When the point defect Na_Cr in trichromium silicide [Pm3̄n, no. 223] (1 out of 24) is calculated with GGA-PBEsol (remark: doubtful), the net spin moment of the cell is 0.331 μB.
We ran WC on the point defect Sb_Zn (site 4 of 5) in ordered Mg₀.₁₂₅Hg₀.₂₅Zn₀.₆₂₅S [P3m1, no. 156] (1 out of 15) (remark: doubtful: the moment doesn't fit the electron count, so bands are partly filled on this k-mesh) and found that its net spin moment of the cell is 0.875 μB and its largest spin moment on one atom is 0.456 μB.